DFT results

| Compound | Symmetry | Case | Theory | Remark | Result |
|---|---|---|---|---|---|
| tetragonal magnesium silicide (Mg₂Si) | P4/nmm | (1 0 0) facet, 6.2 Å thick | r2SCAN+rVV10 | doubtful: it includes the strain energy of another functional's geometry | surface formation energy 1.02 J m-2 |
| tetragonal potassium borohydride (KBH₄) | P4₂/nmc | (0 0 1) facet, 9.8 Å thick | HSE06 hybrid DFT | - | surface formation energy 0.11 J m-2 |
| LaCu2P2 | P4/nmm | (100) surface, 4.2 Å film | DFT (PBEsol) | - | surface formation energy 0.99 J m-2 |
| orthorhombic yttrium(III) telluride (Y₂Te₃) | Fddd | - | WC | - | computed width of the largest electronic gap close to E_F 0.585 eV; computed occupied-unoccupied gap 0.585 eV |